DFT results

r2SCAN meta-GGA run on CuAl2 (space group I4/mcm), free-standing 1.12 nm thick (101) film, 18 atomic layers, both faces Al-terminated and cut 0.34 Å above the next Cu layer, with 4.3 Cl atoms/nm² adsorbed in an ordered layer on the top face, 300 K, current along [010] (remark: not checked against measurements) finished: ballistic conductance per unit width G/W = 6.77 G₀/nm, ballistic conductance per unit area = 0.467 ×10¹⁵ S/m², conductance per unit cross section relative to bulk in the ballistic limit = 0.503, ratio of electrical conductivity to that of the bulk for a common constant relaxation time = 0.295
PBEsol + non-self-consistent spin-orbit coupling on rescaled r2SCAN geometries run on hexagonal tantalum nitride TaN (space group No. 187), freestanding 1.3 nm thick membrane with (0001) surface orientation, made, thickness 9 atomic layers, two Ta-terminated surfaces, plus an ordered top-side Cl adlayer, areal density 6.7 at./nm², T = 300 K, I ∥ [1-100] (remark: not checked against measurements; a slightly lower magnetic state may exist; the adsorbed atoms are so close that they probably repel and overlap) finished: width-normalized ballistic conductance at ΔEF = -0.2 eV = 6.02 G₀/nm, width-normalized ballistic conductance at ΔEF = -0.1 eV = 5.34 G₀/nm, width-normalized ballistic conductance at ΔEF = +0.1 eV = 3.33 G₀/nm, width-normalized ballistic conductance at ΔEF = +0.2 eV = 3.02 G₀/nm
RPBE on rescaled r2SCAN geometries run on hexagonal molybdenum phosphide MoP (space group No. 187), freestanding 1.13 nm thick membrane with (11-20) surface orientation, made, thickness: 7 atomic layers, top-side adsorbate: ordered O at 5.6 atoms/nm², temperature: 300 K, transport direction: [1-100] (remark: not checked against measurements; functionals differ widely on its moments) finished: ballistic conductance per unit width G/W = 3.46 G₀/nm, ballistic conductance per unit area = 0.235 ×10¹⁵ S/m², conductance per unit cross section relative to bulk in the ballistic limit = 0.394, ratio of electrical conductivity to that of the bulk for a common constant relaxation time = 0.151
PBEsol on rescaled r2SCAN geometries run on Pt2Al3 (space group P-3m1), free-standing 0.8 nm thick (10-10) film, 7 atomic layers, both faces Al-terminated, 300 K, current along [1-210] (remark: not checked against measurements) finished: width-normalized ballistic conductance at ΔEF = -0.2 eV = 3.29 G₀/nm, width-normalized ballistic conductance at ΔEF = -0.1 eV = 3.05 G₀/nm, width-normalized ballistic conductance at ΔEF = +0.1 eV = 2.99 G₀/nm, width-normalized ballistic conductance at ΔEF = +0.2 eV = 4.71 G₀/nm
RPBE on rescaled r2SCAN geometries run on ZrSi2 (space group Cmcm), free-standing 3.22 nm thick (010) film, 21 atomic layers, both faces Si-terminated and cut 2.14 Å above the next Zr layer, 300 K, current along [100] (remark: not checked against measurements) finished: ballistic conductance per unit width G/W = 14.9 G₀/nm, ballistic conductance per unit area = 0.356 ×10¹⁵ S/m², conductance per unit cross section relative to bulk in the ballistic limit = 1.04, ratio of electrical conductivity to that of the bulk for a common constant relaxation time = 0.876
RPBE on rescaled r2SCAN geometries run on cubic hafnium nitride HfN (space group No. 225), freestanding 2.99 nm thick membrane with (111) surface orientation, made, 23 atomic layers thick, Hf-terminated top and bottom, current in the [10-1] direction at 300 K (remark: not checked against measurements; a slightly lower magnetic state may exist) finished: ballistic conductance per unit width G/W = 27.3 G₀/nm, ballistic conductance per unit area = 0.699 ×10¹⁵ S/m², conductance per unit cross section relative to bulk in the ballistic limit = 0.618, ratio of electrical conductivity to that of the bulk for a common constant relaxation time = 0.352
r2SCAN meta-GGA run on orthorhombic platinum silicide PtSi (space group No. 62), freestanding 1.45 nm thick membrane with (010) surface orientation, made, conduction along [100] at 300 K, 8 atomic planes thick (remark: not checked against measurements) finished: ballistic conductance per unit width G/W = 8.07 G₀/nm, ballistic conductance per unit area = 0.433 ×10¹⁵ S/m², conductance per unit cross section relative to bulk in the ballistic limit = 0.948, ratio of electrical conductivity to that of the bulk for a common constant relaxation time = 0.597
r2SCAN meta-GGA run on Al3Ti (space group I4/mmm), free-standing 3.21 nm thick (001) film, D022 structure, 15 atomic layers, both faces Al-terminated, 300 K, current along [010] (remark: not checked against measurements) finished: width-normalized ballistic conductance at ΔEF = -0.2 eV = 20.0 G₀/nm, width-normalized ballistic conductance at ΔEF = -0.1 eV = 17.6 G₀/nm, width-normalized ballistic conductance at ΔEF = +0.1 eV = 15.9 G₀/nm, width-normalized ballistic conductance at ΔEF = +0.2 eV = 15.7 G₀/nm
RPBE on rescaled PBEsol geometries run on Pt (space group Fm-3m), free-standing 1.13 nm thick (111) film, 5 atomic layers, with 7.5 H atoms/nm² adsorbed in an ordered layer on the top face, 300 K, current along [10-1] (remark: not checked against measurements) finished: ballistic conductance per unit width G/W = 23.6 G₀/nm, ballistic conductance per unit area = 1.59 ×10¹⁵ S/m², conductance per unit cross section relative to bulk in the ballistic limit = 0.789, ratio of electrical conductivity to that of the bulk for a common constant relaxation time = 0.510, ballistic conductance normalised by that of the bare film for the same transport direction = 0.858
PBEsol + non-self-consistent spin-orbit coupling on rescaled r2SCAN geometries run on tetragonal niobium arsenide NbAs (space group No. 109), freestanding 0.68 nm thick membrane with (112) surface orientation, made, 6 atomic planes, asymmetric terminations, Nb-terminated upper surface with an ordered array of 3.2 O adatoms per nm², 300 K, current parallel to [1-10] (remark: not checked against measurements; functionals differ widely on its moments) finished: width-normalized ballistic conductance at ΔEF = -0.2 eV = 1.05 G₀/nm, width-normalized ballistic conductance at ΔEF = -0.1 eV = 1.53 G₀/nm, width-normalized ballistic conductance at ΔEF = +0.1 eV = 2.16 G₀/nm, width-normalized ballistic conductance at ΔEF = +0.2 eV = 2.45 G₀/nm
RPBE on rescaled r2SCAN geometries run on trigonal Cu-Al compound Cu2Al3 (space group No. 164), freestanding 1.23 nm thick membrane with (11-20) surface orientation, made, conduction along [1-100] at 300 K, 6 atomic planes thick (remark: not checked against measurements) finished: width-normalized ballistic conductance at ΔEF = -0.2 eV = 9.56 G₀/nm, width-normalized ballistic conductance at ΔEF = -0.1 eV = 8.32 G₀/nm, width-normalized ballistic conductance at ΔEF = +0.1 eV = 8.66 G₀/nm, width-normalized ballistic conductance at ΔEF = +0.2 eV = 9.55 G₀/nm
r2SCAN meta-GGA run on OsAl (space group Pm-3m), free-standing 1.12 nm thick (111) film, 13 atomic layers, both faces Al-terminated, 300 K, current along [1-21] (remark: not checked against measurements) finished: width-normalized ballistic conductance at ΔEF = -0.2 eV = 11.8 G₀/nm, width-normalized ballistic conductance at ΔEF = -0.1 eV = 12.3 G₀/nm, width-normalized ballistic conductance at ΔEF = +0.1 eV = 10.0 G₀/nm, width-normalized ballistic conductance at ΔEF = +0.2 eV = 9.90 G₀/nm
PBEsol on rescaled r2SCAN geometries run on cubic Al-Sc compound Al2Sc (space group No. 227), freestanding 0.36 nm thick membrane with (110) surface orientation, made, 3 atomic layers thick, Al-terminated top and bottom, current in the [1-10] direction at 300 K (remark: not checked against measurements) finished: width-normalized ballistic conductance at ΔEF = -0.2 eV = 5.27 G₀/nm, width-normalized ballistic conductance at ΔEF = -0.1 eV = 5.26 G₀/nm, width-normalized ballistic conductance at ΔEF = +0.1 eV = 3.61 G₀/nm, width-normalized ballistic conductance at ΔEF = +0.2 eV = 3.03 G₀/nm
RPBE on rescaled r2SCAN geometries run on cubic Au-Al compound AuAl2 (space group No. 225), freestanding 0.69 nm thick membrane with (111) surface orientation, made, slab of 6 atomic planes cleaved to leave Al 0.87 Å above the underlying Au plane on each face, conduction along [10-1] at 300 K (remark: not checked against measurements) finished: ballistic conductance per unit width G/W = 7.04 G₀/nm, ballistic conductance per unit area = 0.775 ×10¹⁵ S/m², conductance per unit cross section relative to bulk in the ballistic limit = 1.11, ratio of electrical conductivity to that of the bulk for a common constant relaxation time = 0.725
PBEsol on rescaled r2SCAN geometries run on cubic cobalt silicide CoSi (space group No. 198), freestanding 0.62 nm thick membrane with (110) surface orientation, made, N = 12 layers, Si-terminated both sides, cleaved 0.58 Å above the next mixed Co/Si layer, N coverage 3.7 atoms/nm² (ordered, top face only), T = 300 K, current ∥ [001] (remark: not checked against measurements; functionals differ widely on its moments) finished: width-normalized ballistic conductance at ΔEF = -0.2 eV = 1.89 G₀/nm, width-normalized ballistic conductance at ΔEF = -0.1 eV = 2.18 G₀/nm, width-normalized ballistic conductance at ΔEF = +0.1 eV = 2.39 G₀/nm, width-normalized ballistic conductance at ΔEF = +0.2 eV = 2.08 G₀/nm
r2SCAN on rescaled PBEsol geometries run on Co (space group Fm-3m), free-standing 3 nm thick (111) film, 15 atomic layers, 300 K, current along [1-21] (remark: not checked against measurements) finished: ballistic conductance per unit width G/W = 42.2 G₀/nm, ballistic conductance per unit area = 1.08 ×10¹⁵ S/m², conductance per unit cross section relative to bulk in the ballistic limit = 0.849, ratio of electrical conductivity to that of the bulk for a common constant relaxation time = 0.854, percentage of ballistic conductance carried by majority-spin electrons = 49 %
RPBE on rescaled r2SCAN geometries run on hexagonal palladium silicide Pd2Si (space group No. 189), freestanding 1.68 nm thick membrane with (10-10) surface orientation, made, slab of 21 atomic planes cleaved to leave Pd 0.34 Å above the underlying Si plane on each face, conduction along [0001] at 300 K (remark: not checked against measurements) finished: width-normalized ballistic conductance at ΔEF = -0.2 eV = 9.13 G₀/nm, width-normalized ballistic conductance at ΔEF = -0.1 eV = 7.46 G₀/nm, width-normalized ballistic conductance at ΔEF = +0.1 eV = 7.60 G₀/nm, width-normalized ballistic conductance at ΔEF = +0.2 eV = 7.64 G₀/nm
PBEsol on rescaled r2SCAN geometries run on tetragonal Al-Hf compound Al3Hf (space group No. 139), freestanding 0.81 nm thick membrane with (101) surface orientation, made, Al3Ti-type (D022), 9 atomic planes, Al termination on both sides, truncated 0.90 Å above the next Al layer, 300 K, transport direction [010] (remark: not checked against measurements; partly reconstructed from the ideal cut) finished: ballistic conductance per unit width G/W = 3.58 G₀/nm, ballistic conductance per unit area = 0.344 ×10¹⁵ S/m², conductance per unit cross section relative to bulk in the ballistic limit = 0.661, ratio of electrical conductivity to that of the bulk for a common constant relaxation time = 0.563
RPBE on rescaled r2SCAN geometries run on tetragonal Ru-Al compound Ru2Al3 (space group No. 139), freestanding 1.43 nm thick membrane with (001) surface orientation, made, slab of 10 atomic planes cleaved to leave Al 1.26 Å above the underlying Ru plane on each face, conduction along [010] at 300 K (remark: not checked against measurements) finished: ballistic conductance per unit width G/W = 8.97 G₀/nm, ballistic conductance per unit area = 0.480 ×10¹⁵ S/m², conductance per unit cross section relative to bulk in the ballistic limit = 1.01, ratio of electrical conductivity to that of the bulk for a common constant relaxation time = 1.11
r2SCAN meta-GGA run on Os2Al3 (space group I4/mmm), free-standing 0.67 nm thick (101) film, 11 atomic layers, both faces Al-terminated and cut 0.59 Å above the next Al layer, 300 K, current along [010] (remark: not checked against measurements) finished: width-normalized ballistic conductance at ΔEF = -0.2 eV = 5.12 G₀/nm, width-normalized ballistic conductance at ΔEF = -0.1 eV = 6.25 G₀/nm, width-normalized ballistic conductance at ΔEF = +0.1 eV = 4.22 G₀/nm, width-normalized ballistic conductance at ΔEF = +0.2 eV = 4.10 G₀/nm
PBEsol + non-self-consistent spin-orbit coupling on rescaled r2SCAN geometries run on TaSi2 (space group P6222), free-standing 0.78 nm thick (10-10) film, 11 atomic layers, both faces Si-terminated and cut 0.66 Å above the next Si layer, 300 K, current along [1-210] (remark: not checked against measurements) finished: ballistic conductance per unit width G/W = 2.69 G₀/nm, ballistic conductance per unit area = 0.267 ×10¹⁵ S/m², conductance per unit cross section relative to bulk in the ballistic limit = 0.719, ratio of electrical conductivity to that of the bulk for a common constant relaxation time = 0.409
RPBE on rescaled r2SCAN geometries run on trigonal tantalum nitride Ta2N (space group No. 164), freestanding 0.49 nm thick membrane with (0001) surface orientation, made, slab of 3 atomic planes cleaved to leave Ta 1.26 Å above the underlying N plane on each face, conduction along [11-20] at 300 K (remark: not checked against measurements) finished: ballistic conductance per unit width G/W = 5.57 G₀/nm, ballistic conductance per unit area = 0.873 ×10¹⁵ S/m², conductance per unit cross section relative to bulk in the ballistic limit = 1.29, ratio of electrical conductivity to that of the bulk for a common constant relaxation time = 1.24